Calculated properties

When one NO molecule in amorphous hydrogenated silicon nitride (SiN:H) with 20 atomic percent hydrogen (simulation cell Si44N62H26) is calculated with r²SCAN on r²SCAN+rVV10 geometries (remark: not checked against measurements; the glass is a bond-switching model; the search can miss sites where the gas takes an electron or reacts; for the intact gas, which may also react with the glass; in some cells the gas is partly an ion, which semilocal DFT favours, or the gas reacts beyond the saddle, or some of the gas's spin passes to the glass), the barrier to permeation (highest point of the easiest path through the glass, relative to the free gas, median over 5 cells) is 2.15 eV.
When CO2 adsorbed on the hydroxylated α-Al2O3 (0001) surface (15.3 bridging OH nm⁻²) (coverage 0.73 × 10¹⁴ cm⁻², molecular state) is calculated with r²SCAN+rVV10, the net Bader charge on the adsorbate is -0.03 e and the vacuum level shift on adsorption is 0.06 eV.
We ran transition-state theory on r²SCAN+rVV10 on the reaction [C5H9O2]* + Ru(tmm)(CO)3 → [C5H9O2]Ru(tmm)(CO)2* + CO (Ru(tmm)(CO)3 = tricarbonyl(trimethylenemethane)ruthenium) at a full inhibitor layer of pivalic acid (bound by tBuCOOH → C5H9O2* + ½ H2; 3.8 per nm²) on Ru(0001) (clean surface) (surface cell area 1.57 nm², p = 10 Pa) (remark: not checked against measurements; from a constrained structure, not a true saddle; the final products' energy is unknown; with estimated vibrations) and found that its log10 of the net rate per site in s⁻¹, ignoring competing reactions (150 °C) is -36.3, its log10 of the net rate per site in s⁻¹, ignoring competing reactions (250 °C) is -29.6 and its log10 of the net rate per site in s⁻¹, ignoring competing reactions (350 °C) is -25.0.
When the reaction Si-H + HF → Si-F + H2 of one molecule with one Si-H bond in silicon-rich hydrogenated amorphous silicon nitride (SiN:H) with 13% H (modelled as Si52N56H16) (mean over 3 typical bonds) is calculated with r²SCAN on r²SCAN+rVV10 geometries (remark: barely checked against measurements; the glass is a bond-switching model; probably about 0.2 eV too low, to judge by coupled cluster on molecules), the transition-state energy (relative to the free gas and the empty glass) is 1.34 eV and the activation barrier (from the molecule's lowest state beside the bond) is 1.54 eV.
When the V_Ti–O complex in titanium disilicide (TiSi2) (Fddd, orthorhombic) (Ti vacancy creation plus O insertion beside 2 Si, chemical potentials set by O2 gas and pure titanium) is calculated with RPBE on rescaled r²SCAN geometries (remark: not checked against measurements), the solution energy (without zero-point energy) is 1.76 eV and the solution energy (with zero-point energy from r2SCAN) is 1.79 eV.
When the isolated neutral Sc–Pd diatomic system (lowest state identified, atoms colliding head-on, vs. initial relative kinetic energy) is calculated with scalar-relativistic Hartree-Fock (remark: not checked against measurements), the distance of closest approach (at 1000 eV) is 0.592 Å and the distance of closest approach (at 3000 eV) is 0.4056 Å.
When wurtzite AlN with B on 4.17% of the cation sites (stress-free, one quasi-random Al46B2N48 cell, single domain) is calculated with DFT-HSE06 (remark: not checked against measurements), the piezoelectric constant e33 is 1.50 C/m², the piezoelectric constant e31 is -0.58 C/m², the piezoelectric constant e15 is -0.29 C/m² and the piezoelectric constant e31,f of a clamped film is -1.01 C/m².
We ran LC-ωPBE-D3(BJ)/SMD//B3LYP-D4 on the reaction H2O + Si(OSiH3)4 → SiH3(OH) + Si(OH)(OSiH3)3 in aqueous solution (non-ionized species at 1 mol·L⁻¹ in pure water, solvent not modeled explicitly) (remark: checked against only a few measurements) and found that its Gibbs energy of reaction at 25 °C is 10.4 kJ/mol.
We ran r²SCAN + T-matrix and Boltzmann transport on interstitial Ni in BN (F-43m) (neutral) (remark: this method missed its lab check; rough, as a distortion around the defect is nearly unstable) and found that its lattice thermal conductivity at 300 K (1e17 defects/cm³) is 808 W/(m K), its lattice thermal conductivity at 300 K (1e18 defects/cm³) is 761 W/(m K), its lattice thermal conductivity at 300 K (1e19 defects/cm³) is 542 W/(m K) and its lattice thermal conductivity at 300 K (1e20 defects/cm³) is 184 W/(m K).
We ran optB88-vdW//rev-vdW-DF2 on the reaction Ru(acac)(CO)* → Ru(acac)* + CO* on Ru/Si-terminated CsCl-type RuSi(110) (acac: acetylacetonate) (remark: the same calculation in rev-vdW-DF2 missed its lab check) and found that its activation barrier from the adsorbed reactant is 0.81 eV.
When surface-bound CH3I on PtSi (011) in the b < a < c axis setting, Si-terminated is calculated with RPBE//rev-vdW-DF2 (remark: the same calculation in rev-vdW-DF2 missed its lab check), the adsorption energy (negative if bound) is 0.02 eV and the formation energy (against CH4(g), HI(g) and H2(g)) is 0.75 eV.
We ran HSE06-D3(BJ)//r²SCAN+rVV10 on the etch step (*Ge)3GeH + HCl(g) → (*Ge)2GeHCl + *GeH (HCl breaking the Ge-Ge back bond) on hydrogen-terminated germanium (111) with one Ge-H bond per top-layer atom (A_cell = 1.25 nm²) (remark: not checked against measurements) and found that its adsorption energy before reaction (negative if bound) is -0.18 eV and its reaction energy (from the separated reactants to the product) is 0.37 eV.
We ran ωB97M-V//ωB97X-D3(BJ) on gaseous Ti(NMe2)2(OH)⁻ (anion of: bis(dimethylamido)(hydroxo)titanium) (remark: a ground state's spin is unsure; spin-contaminated) and found that its ground-state spin multiplicity is 1.
We ran PBEsol ΔSCF on r²SCAN geometries on an Al atom (bonded to 4 O at 1.75 to 1.78 Å; 3.0 Å into the amorphous Al2O3 from the electrode's outer plane) in a stack of amorphous Al2O3 between W(110) electrodes with 6.2 more O per nm² (remark: atoms' shifts narrowly missed their lab check; one small model of the interface; the stack has a lower, rebuilt form; the shift's zero is unsure by a few tenths of an eV; the frozen core made Al's shifts 12% off in test molecules) and found that its core-level Al 2p binding-energy shift (relative to the mean line 3 to 5.5 Å from the metal in the amorphous Al2O3) is 0.01 eV, its initial-state part of the Al 2p shift (relative to the mean line 3 to 5.5 Å from the metal in the amorphous Al2O3) is -0.02 eV and its final-state (screening) part of the Al 2p shift (relative to the mean line 3 to 5.5 Å from the metal in the amorphous Al2O3) is 0.03 eV.
When the gas-phase ion-pair formation e⁻ + tBuI → tBu⁺ + I⁻ + e⁻ (parent molecule: tert-butyl iodide) is calculated with CCSD(T)//ωB97X-D3(BJ) (remark: not checked against measurements), the thermochemical threshold energy at 0 K is 6.16 eV.
We ran r²SCAN + Boltzmann transport on RuAl(110) (CsCl structure type) covered by a thin melt-quenched SiC overlayer (44×10¹⁸ atoms/m² layer, arithmetic mean of 2 samples, lateral supercell area 101 Å²) (remark: this method missed its lab check on pure metals; a learned potential made the layer) and found that its diffuseness 1 - p of electron scattering (share of drift momentum lost, 0 if specular) is 0.481, its added resistivity times thickness per surface of a thick film (averaged over current directions) is 5.25 μΩ cm nm, its added resistivity times thickness per surface of a thick film (current along [001]) is 1.93 μΩ cm nm and its added resistivity times thickness per surface of a thick film (current along [1-10]) is 8.57 μΩ cm nm.
When a 2-atom Cu cluster on monolayer WS2 (lowest flat-lying form) is calculated with r²SCAN+rVV10, the shortest Cu-Cu distance within the cluster is 2.31 Å, the shortest distance to a surface S atom is 2.30 Å, the net Bader charge on the cluster is 0.44 e, the net Hirshfeld spin moment on the cluster is 0.0 μB and the adhesion energy against the free cluster frozen in this shape (positive if bound) is 1.49 eV.
When an O atom (bonded to 1 Ga and 3 Zn; 2.55 Å from the defect) at interstitial H (charge +1; as a hydroxyl; nearest metals Zn at 2.4 Å, Zn at 2.6 Å, Zn at 2.6 Å, Zn at 2.6 Å and Zn at 2.7 Å) in amorphous ternary oxide containing gallium and zinc in a mole ratio of 1 to 5 is calculated with HSE06 on r²SCAN geometries (remark: such values missed their lab check; a learned potential made the glass), the quadrupole coupling C_Q of ¹⁷O is -3.19 MHz.
When an ordered monolayer of the phosphonic acid C10H6F17O3P (R-PO(OH)2 → RPO3H* + ½ H2, R = 1H,1H,2H,2H-perfluorodecyl) on adsorbate-free Au(111) surface (packing density 3.43 molecules/nm², 1 per supercell) is calculated with r²SCAN+rVV10 on rev-vdW-DF2 geometries (remark: not checked against measurements; without the herringbone reconstruction), the reaction energy per molecule (from the uncoated surface and the gas, negative if favourable) is -1.40 eV and the work function of the uncoated surface is 5.26 eV.
We ran DFT-HSE06 on CaRhSn2 (Cmcm, orthorhombic) (at the r2SCAN equilibrium geometry, lattice constants ordered a < c < b) and found that its product ρλ of resistivity and mean free path (constant mean free path, along a) is 15.6 ×10⁻¹⁶ Ω m², its product ρλ of resistivity and mean free path (constant mean free path, along b) is 24.5 ×10⁻¹⁶ Ω m², its product ρλ of resistivity and mean free path (constant mean free path, along c) is 19.7 ×10⁻¹⁶ Ω m² and its product ρλ of resistivity and mean free path (constant mean free path, from the conductivity's mean over directions) is 19.2 ×10⁻¹⁶ Ω m².
We ran DFT-r2SCAN on a substitutional Pt impurity at the Si site in β-trisilicon tetranitride (P6_3/m, hexagonal) (total spin moment of 1 μB in the -3 charge state and 0 μB in the -4 charge state) (remark: an unsure charge correction; such values missed their lab check) and found that its relaxation energy (charge -3, from the geometry of charge -4) is 1.01 eV, its Huang Rhys factor (charge -3, from the geometry of charge -4) is 39, its effective phonon energy (charge -3, along the -3/-4 configuration coordinate) is 22 meV, its relaxation energy (charge -4, from the geometry of charge -3) is 1.10 eV, its Huang Rhys factor (charge -4, from the geometry of charge -3) is 39 and its effective phonon energy (charge -4, along the -3/-4 configuration coordinate) is 24 meV.
We ran DFT-HSE06 on Al in place of Si in the a-SiO2 stack between Ru(0001) electrodes, with an added 1.1 O/nm² (within the amorphous SiO2 layer, d = 8.4 Å from the electrode's outermost plane, interface 1, 4 O neighbours, 10.5×10¹³ cm^-2) (remark: one site in one model; includes a false magnetism of the electrode) and found that its charge state at the electrode's Fermi level is -1 e, its number of Bader electrons that the electrode gains from the defect is -0.57, its length of the Al atom's shortest bond, to O is 1.73 Å and its Bader charge of the Al atom is 2.59 e.
When gaseous B(SMe)3 (name: tris(methanethiolato)borane) is calculated with ωB97M-V//ωB97X-D3(BJ), the S 3p share of the orbital emptied by vertical ionization is 93 %, the H 1s share of the orbital emptied by vertical ionization is 5 % and the root-mean-square radius of the orbital emptied by vertical ionization is 2.1 Å.
We ran HSE06 on r²SCAN geometries on the perfect dislocation of pure screw character in gallium(III) antimonide (GaSb) (F-43m, cubic) (Burgers vector 1/2⟨110⟩, line along ⟨110⟩, core structure: glide set, reconstructed with a double period, dipole array with cores 21 Å apart) (remark: not checked against measurements) and found that its line energy (core and elastic parts) is 0.650 eV/Å.
When an O atom (neighbours Ga at 1.85 Å (which has 4 O), Zn at 1.95 Å (4 O), In at 2.24 Å (6 O), In at 2.30 Å (5 O)) in amorphous In-Ga-Zn oxide (In:Ga:Zn = 3:1:1) (defect-free, quenched sample 4, 1 eV broadening, energy scale calibrated to ZnO's measured peak) is calculated with r²SCAN with half a core hole (remark: not checked against measurements; a learned potential made the glass), the peak cross-section of the O K-edge absorption (1st of 4 peaks) is 1.29 Mb, the peak cross-section of the O K-edge absorption (2nd of 4 peaks) is 0.83 Mb, the peak cross-section of the O K-edge absorption (3rd of 4 peaks) is 0.92 Mb and the peak cross-section of the O K-edge absorption (4th of 4 peaks) is 0.44 Mb.
When an O vacancy near the interface of amorphous HfO2 on amorphous Al2O3 (1.9 Å into the amorphous HfO2 from interface 1, total charge 0, reaction: the O vacancy + H2 → 2 H on its cations) is calculated with r²SCAN + harmonic transition-state theory (remark: one path at one site in one model; only H's modes are counted; no tunnelling; not checked against measurements), the kinetic isotope effect on the reverse rate, hydrogen over deuterium (at 125 °C) is 1.0 and the kinetic isotope effect on the reverse rate, hydrogen over deuterium (at 400 °C) is 1.1.
When the reaction OH* + benzotriazole → C6H4N3* + H2O on amorphous HfO2 with 6.7 OH per nm² (1.19 nm² cell) is calculated with r²SCAN+rVV10 (remark: not checked against measurements; one patch of a glass that a learned potential made), the reaction energy (from the separated reactants to the separated products, with the surface annealed) is -0.14 eV.
We ran RPBE//r²SCAN+rVV10 on the reaction Ga* + F* + H(Me2amd)(g) → Ga(Me2amd)* + HF(g) (Me2amd = N,N'-dimethylacetamidinate) at a top Ga atom (originally bonded to 3 F and 2 O) on F-terminated β-Ga2O3(010) (11.6 F/nm²) (1.37 nm² slab cell) (remark: not checked against measurements; the surface is metastable, as it has a lower form) and found that its reaction energy of the ligand's uptake is -0.37 eV.
When 5-atom silver cluster on the (110) surface of tantalum (before reaction with the surface) is calculated with r²SCAN+rVV10 (remark: this method missed its lab check), the energy of the heaped or upright form less the flat-lying form is 1.20 eV.
When the gas-phase reaction CH3CN → CH2CN + H is calculated with a collision-limit estimate on CCSD(T)//PBE0-D3(BJ) with Lindemann falloff (remark: not checked against measurements), the log10 of an upper bound on the rate constant in s⁻¹ (300 °C, in 100 Pa of N2) is -21.3.
We ran r²SCAN molecular dynamics on one impact of a neutral 15 eV He atom on bare W(100) (incident along the normal, on a line that passes 0.90 Å from W at the top and 1.31 Å from W 1.5 Å below the top, slab at 0 K, at the moment of the greatest force on the projectile) (remark: one trajectory, not a mean) and found that its force on the projectile is 35.1 eV/Å, its distance from the projectile to the nearest W atom is 1.22 Å, its depth of the projectile (below the host's highest atom, negative above it) is -0.70 Å and its kinetic energy of the projectile is 6.06 eV.
When the ligand dissociation step Co(cyclo[CCHCHCHCH])(ad) → cyclo[CCHCHCHCH](ad) + Co(ad) on the Si-terminated (111) facet of CoSi2 is calculated with RPBE//rev-vdW-DF2 (remark: this method puts whole depositions too far uphill), the reaction energy (each species adsorbed separately) is 0.50 eV.